Simulation summary

1. tetragonal zirconium dioxide, Ca-on-Zr substitution (CaZr): HSE06 (remark: the host's gap may be too narrow) (0/2−) charge transition level above the VBM 1.63 eV
2. H-terminated diamond(100)-(2×1) with one H per dimer atom, etch step (*C)2(*CH)CH + H(g) → (*C)2CH2 + *CH• (H• breaking the C-C dimer bond), 1.01 nm² supercell: HSE06-D3(BJ)//r2SCAN+rVV10 (remark: this method missed its lab check on barriers; semilocal DFT tends to lower or remove radicals' barriers) E_a from the adsorbed state 1.61 eV, saddle-point energy relative to the separated reactants 1.61 eV, reverse barrier 2.26 eV, overall energy barrier (largest energy rise from any state to any later state) 1.61 eV
3. Hf0.5Zr0.5O2 (polar orthorhombic, No. 29) doped with Zn and W on 6.25% and 6.25% of the cation sites respectively, zero pressure, one Hf14Zr14Zn2W2O64 SQS: HSE06 direction-averaged clamped-strain static permittivity 24.7, static relative permittivity ε_r along the long axis a at constant strain 20.7, ε_22^S (static) 27.2, ε_33^S (static, polar axis c) 26.2
4. (101)-oriented alpha-cristobalite SiO2 with 4.9 Q3 Si-OH surface sites per nm², band of the umbrella of CH3 bonded to O (3 modes per cell) at the reacting site after the step O-H* + Si(nPr)(OMe)3 → O-Si(OMe)3* + C3H8, 1.6 nm² surface cell: PBEsol (remark: not checked against measurements; the product may have lower forms; rough, from few k-points) integrated IR absorption intensity per cell, summed over both in-plane polarisations 3.1 km/mol
5. the reaction CH3OH* → CH2OH* + H* on Rh(111) precovered with 1.9 (MeCp) per nm², 1.57 nm² cell: r2SCAN+rVV10//rev-vdW-DF2 (remark: the same calculation in rev-vdW-DF2 missed its lab check on clean surfaces' barriers; the slab's lower magnetic state isn't used) forward barrier E_a,fwd, referenced to the adsorbed reactant 0.56 eV, transition-state energy relative to the separately adsorbed products 0.82 eV
6. ferroelectric lithium niobate, vanadium-on-Li substitution: r2SCAN with HSE06 band edges (remark: less sure for a partly filled d or f shell; the host's gap is unsure; this method missed its lab check) (4+/3+) charge transition level above the VBM 2.47 eV, (4+/3+) charge transition level below the CBM 2.56 eV, (3+/2+) charge transition level above the VBM 2.92 eV, (3+/2+) charge transition level below the CBM 2.11 eV, (2+/1+) charge transition level above the VBM 3.66 eV, (2+/1+) charge transition level below the CBM 1.37 eV
7. Pca2_1 Hf0.5Zr0.5O2 (111) slab in vacuum (6 cation layers), c-axis polar, Hf and Zr planes alternating, (1×2) cell, 2 OH⁻ adsorbed at the positive polar face and 2 H⁺ at the negative polar face, 2 La substituted for Hf and 1 O vacancy in each 91 Å² cell, dopants in the first cation layer of the positive polar face: one-shot HSE06 on r2SCAN+rVV10 orbitals and geometries (remark: not checked against measurements; includes a lasting rearrangement of the host) E_sol (from h-La2O3, releasing m-HfO2) -1.663 eV per La
8. clean (100)-oriented TiN surface, surface Ti atom (bonded to 5 N, and to O of the adsorbate; 0.1 Å below the adsorbate-free surface's top heavy atom) beside intact adsorbed COS, adsorption density 0.86 nm⁻²: r2SCAN on r2SCAN+rVV10 geometries net Bader charge of the titanium atom in the ground state 1.91 e, Bader charge of Ti with the core hole (hole charge included) 1.53 e
9. (Sr, W) co-doped monoclinic ZrO2 (P21/c) with 6.25% Sr and 6.25% W on the cation sites, zero pressure, one Zr28Sr2W2O64 SQS: r²SCAN (remark: not checked against measurements) pseudocubic lattice parameter, shortest axis 5.177 Å, b_pc (a_pc ≤ b_pc ≤ c_pc) 5.244 Å, largest of the three pseudocubic cell lengths 5.352 Å
10. slab of Si(110) whose top-layer atoms are each capped with one H, etch step (*Si)(*SiH)2Si• + IF5(g) → (*Si)(*SiH)2SiF + IF4(g) (the dangling bond taking F from IF5), cell area 1.25 nm²: RPBE//r2SCAN+rVV10 (remark: r2SCAN+rVV10 missed its lab check on barriers; a state is metallic, and so sensitive to the k-mesh; semilocal DFT tends to lower or remove radicals' barriers) activation energy of the reverse reaction starting from the adsorbed products 2.21 eV, max(E_later − E_earlier) over all pairs of states on the reaction pathway, desorption included 0.23 eV
11. amorphous GeS2, reaction Ge-S + NH3 → Ge-NH2 + H-S of one molecule with one Ge-S bond, lowest found in a search over such bonds: r2SCAN on r2SCAN+rVV10 geometries (remark: barely checked against measurements; a learned potential made the glass; probably about 0.2 eV too low, to judge by coupled cluster on molecules; the attacked bond doesn't fully break) energy of the activated complex relative to the free gas and the bare glass -0.06 eV
12. zinc-blende aluminum phosphide (space group F4̄3m, #216), Bi incorporated on the Al sublattice, Δμ_i = 0 for all elements, relative to the elemental phases: HSE06 (remark: not checked against measurements) formation energy for E_F in the middle of the band gap 3.18 eV, energetically most favorable charge state, Fermi level halfway between VBM and CBM 1 e, ΔE_f(q = +2) with the Fermi energy at the VBM 1.30 eV, ΔE_f(q = +1) with the Fermi energy at the VBM 2.04 eV, ΔE_f(q = 0) with the Fermi energy at the VBM 3.37 eV
13. metathesis reaction RuOF4 + SiH2I2 → RuOF3I + SiH2FI in the gas phase: transition-state theory with Eckart tunneling on r2SCAN-D4//ωB97X-D3(BJ) (remark: not checked against measurements) log10 of the bimolecular rate constant in cm³/(molecule·s) at 100 °C (high-pressure limit) -17.6, log10 of the bimolecular rate constant in cm³/(molecule·s) at 200 °C (high-pressure limit) -17.0, log10 of the bimolecular rate constant in cm³/(molecule·s) at 300 °C (high-pressure limit) -16.7, log10 of the bimolecular rate constant in cm³/(molecule·s) at 400 °C (high-pressure limit) -16.4
14. clean (10-10)-oriented GaN surface, neutral Sb atom on N's site, 1.32 nm² supercell: RPBE//r2SCAN+rVV10 (remark: r2SCAN+rVV10 missed its lab check; includes a rearrangement of the surface) subsurface segregation energy from layer 6 to layer 2, negative if favored -4.09 eV, 6th-to-3rd-layer segregation energy, negative when segregation is favoured -0.90 eV
15. a-In–Ga–Zn–O with cation ratio In:Ga:Zn = 1:3:6, Zn atom (bonded to 4 O; 4.00 Å from the defect) at interstitial H (charge +1; as a hydroxyl; nearest metals Zn at 2.4 Å, Zn at 2.4 Å, Zn at 2.5 Å, Ga at 2.6 Å and Zn at 2.6 Å): LAK on r2SCAN geometries (remark: such values missed their lab check; a learned potential made the glass) ⁶⁷Zn NMR quadrupolar coupling parameter C_Q -14.9 MHz
16. amorphous oxide of In and Zn in the atomic ratio 1:5, O atom (bonded to 3 Zn; to 4 Zn without the defect; 1.56 Å from the defect) at interstitial H (charge +1; as a hydroxyl; nearest metals Zn at 2.4 Å, Zn at 2.5 Å, Zn at 2.5 Å, Zn at 2.6 Å and In at 2.7 Å): HSE06 on r2SCAN geometries (remark: such values missed their lab check; a learned potential made the glass; the sign means little, as η is near 1) electric quadrupole coupling constant C_Q of the O-17 nucleus -3.30 MHz
17. gaseous GaMe(OH), name: hydroxo(methyl)gallium: binary-encounter-Bethe (BEB) theory on G0W0 levels//ωB97X-D3(BJ) (remark: this method missed its lab check) peak value of the total electron ionisation cross-section Q_ion 8.68 Å²
18. clean wurtzite ZnO(10-10), ordered monolayer of the phosphonic acid C6H6F9O3P (R-PO(OH)2 → RPO3H* + H*, R = 1H,1H,2H,2H-perfluorohexyl, H* on a surface anion), grafting density 2.98 molecules/nm², 1 per simulation cell: rev-vdW-DF2 (remark: this kind of calculation missed its lab check) SAM thickness (uncoated surface's top atom to molecules' top atom, H atoms excluded) 9.3 Å
19. intermetallic Ca2Pt2Cd (space group Immm): RPBE (remark: not checked against measurements) electron-phonon coupling parameter 0.228, transport e-ph coupling strength in the a direction, λ_tr,a 0.235, b-axis transport EPC constant 0.223, transport electron-phonon coupling constant λ_tr along c 0.202, ω_log 10.1 meV
20. BAs (F-43m) with Te replacing 1.56% of the As atoms (5.7×10²⁰ cm⁻³), periodic dopants in the neutral charge state, lattice vectors of the r2SCAN-relaxed undoped host, spin-orbit effects omitted: HSE06 on r2SCAN geometries (remark: not checked against measurements) E_F relative to the CB edge 0.200 eV
21. Si-rich a-SiN:H with 13 at.% H (Si52N56H16 model), reaction Si-H + H2 → Si-H + H2 of one molecule with one Si-H bond, at one 1.49 Å bond picked for a low transition state, with the attacked Si bonded to 1 H, 2 N and 1 Si, and the leaving H to 1 Si, at the transition state: r2SCAN+rVV10 (remark: the glass is a bond-switching model; other bonds change too) wavenumber of the imaginary mode with the remaining glass immobilised 1245 cm⁻¹, interatomic distance from the attacked Si center to the leaving-group H 1.69 Å, Si–H distance (attacked atom to the molecule's attacking atom) 1.71 Å, interatomic distance between the reacting molecule's attacking H and the migrating H 1.01 Å, distance between the leaving H and the transferred H 1.12 Å
22. amorphous Ga-Zn oxide (Ga:Zn = 5:1), O atom (neighbours Ga at 1.81 Å (which has 4 O), Ga at 1.89 Å (5 O), Ga at 2.03 Å (5 O); 2.26 Å from the defect) at an O vacancy (charge +2; the missing O was bonded to 3 Ga; nearest metals Ga at 2.2 Å, Ga at 2.5 Å, Ga at 2.6 Å, Ga at 3.1 Å and Zn at 3.1 Å), 1 eV broadening, energy scale calibrated to ZnO's measured peak: r2SCAN with half a core hole (remark: such values missed their lab check; a learned potential made the glass) O K-edge absorption onset at a cross section of 0.25 Mb 532.43 eV, spectral centroid E_c of the oxygen K-edge absorption in the range 528 to 548 eV 539.57 eV, photon energy of the 1st of 3 absorption maxima at the oxygen K edge 534.7 eV, energy of the 2nd of 3 peaks in the O K-edge XANES 541.3 eV, energy of the 3rd of 3 absorption maxima at the oxygen K edge 545.7 eV
23. zinc-blende ZnS (space group F-43m), interstitial H, net spin 1 μB at charge 0 and 0 μB at charge -1: r²SCAN (remark: one charge is never the lowest (negative U); this method missed its lab check) (0/1−) charge transition level above the VBM 1.24 eV, (0/1−) charge transition level below the CBM 1.47 eV
24. rhodium aluminide (RhAl) (space group Pm-3m), P bound to the Al vacancy, P adjacent to 8 Rh and 6 Al, including the cost of creating the vacancy, PH3 as P source with H2 as by-product, elemental reservoir for the removed Al: r2SCAN+rVV10 on rescaled r2SCAN geometries (remark: not checked against measurements) E_sol (no ZPE) 2.60 eV, ΔE_sol (with r2SCAN ZPE correction) 2.40 eV